Calculated properties

formula	space group	case	functional	result
monoclinic Ga2O3	-	Ti-on-Ga substitution, charge state +1, on the octahedral gallium site	DFT-PBEsol	interatomic distance r between Ti and its 5th–6th closest O atoms 2.10 angstrom; radial spring constant between titanium and the 5th to 6th closest oxygen atoms 1.0 eV/Å²
monoclinic HfO2	P21/c	Ti on Hf's site, neutral	hybrid DFT (HSE06)	interatomic distance r(Ti–O) to the 7th closest O atom 2.31 angstrom; Ti–O stretching force constant for the 7th nearest O atom -3.7 eV/Å²